{"formula": "4H-SiC", "case": "boron atom occupying a carbon lattice site complexed with a gallium atom occupying a silicon lattice site, 4H polytype, charge -1, spin 1/2, on the hexagonal site of Si and the quasi-cubic site of C, about Cs symmetry", "xc": "DD-PBE0 on HSE06 geometries", "combined contribution of all boron atoms to the net spin magnetisation [electrons]": 0.41, "combined contribution of all carbon atoms to the net spin magnetisation [electrons]": 0.35, "combined contribution of all gallium atoms to the net spin magnetisation [electrons]": 0.14, "combined contribution of all silicon atoms to the net spin magnetisation [electrons]": 0.10}
{"formula": "MgO", "case": "boron atom occupying a magnesium lattice site complexed with a titanium atom occupying a magnesium lattice site, charge 0, spin 3/2, about C1 symmetry", "xc": "r2SCAN on HSE06 geometries", "remark": "a state with opposed spins is lower; the ground state is unsure", "combined contribution of all boron atoms to the net spin magnetisation [electrons]": 0.67, "combined contribution of all magnesium atoms to the net spin magnetisation [electrons]": 0.13, "combined contribution of all oxygen atoms to the net spin magnetisation [electrons]": 0.55, "combined contribution of all titanium atoms to the net spin magnetisation [electrons]": 1.66}